Calculated properties

| crystal | space group | case | theory | remark | D(E) averaged from about 0.4 eV below to about 0.4 eV above E_F [states/eV per atom] |
|---|---|---|---|---|---|
| AlZnCuBa | #160 | neutral Cu vacancy defect, calculated in a cell of 32 atoms | HSE06 | - | 0.453 |
| VTi6Sb2 | #189 | neutral Ti vacancy defect (13-fold site), calculated in a cell of 27 atoms | r2SCAN | - | 0.984 |
| Ni5Pd3Ge4 | #6 | - | r2SCAN | - | 0.480 |
| V3C | #62 | - | rev-vdW-DF2 | - | 0.828 |
| NiCa2C2 | #164 | neutral Ni vacancy defect, calculated in a cell of 30 atoms | rev-vdW-DF2 | - | 0.551 |
| NbTiCN | #187 | P dopant on a C site (next to 5 Nb), with 8.33% phosphorus | HISS | - | 0.381 |
| Ga2Zr5C3 | #12 | Al dopant on a Ga site, 1 out of 6 | PBEsol | doubtful: it relaxed to a cell whose proportions differ from the given one's by over 8% | 0.347 |
| La8Rh3Co | R-3m | Zr substituting for La (next to 3 Rh), 1 in 16 | r2SCAN | - | 0.979 |